Sc2Zr2Co2In5 (P2/m) by DFT (r2SCAN) → shear modulus 49 GPa, Young's modulus 122 GPa
ScIn (P4/mmm) by r2SCAN, for the best-conducting or the mean polarisation (remark: above a zero of ε1 at 1.31 eV that is too damped to count) → energy of the lowest plasmon for the best-conducting or the mean polarisation 13.07 eV